{"compound": "MoWPt4", "space_group": "P6/mmm", "method": "PBEsol+DMFT", "largest paramagnetic-state d-shell local moment at long times [μB]": 0.064, "largest instantaneous d-shell magnetic moment [μB]": 1.785, "quasiparticle mass enhancement factor m*/mb": 1.031}
{"compound": "monoclinic Pd5CuAl6 intermetallic", "space_group": "P2/m, no. 10", "method": "MVS", "average DOS within approximately ±0.4 eV of the Fermi level [states/eV per atom]": 0.253}
{"compound": "monoclinic magnesium hafnium oxide (Mg2HfO4)", "space_group": "C2/m, no. 12", "system": "(110) surface, 12.6 Å slab", "method": "HSE06", "E_vac − E_CBM [eV]": 1.92}
{"compound": "tetragonal Ni8AgCu3Sn4 intermetallic", "space_group": "P4/mmm, no. 123", "system": "Sn-site As (As_Sn) (next to 4 Ag, 2 Cu and 8 Ni), site fraction 1/8", "method": "PBEsol", "ΔE_sub [eV]": 0.30}